{"formula": "HfTi₂MnCo₈", "sg": "R3m, No. 160", "case": "(022̄1) face", "xc": "r2SCAN meta-GGA", "E_surf [J/m2]": 2.65}
{"formula": "Zn3Al2Te6", "sg": "R3", "xc": "r2SCAN+rVV10", "total magnetic moment per atom [μB per atom]": 0.00}
{"formula": "FeB-type ThSi", "xc": "DFT (PBEsol)", "bulk modulus [GPa]": 102}
{"formula": "YAl3N4", "sg": "Cm", "xc": "HSE06 hybrid DFT", "calculated bandgap [eV]": 3.71}